Simulation summary

At the PET-OMAD-S+D3(BJ) (machine-learned potential) level, Ca4Si2Se7S (space group Pm) ((100) in-plane biaxial strain of +0.8%) shows a volume per atom of 23.5 Å³ per atom. According to r²SCAN, Ba4PoTe3 (space group Pm-3m) has a volume per atom of 44.8 Å³ per atom.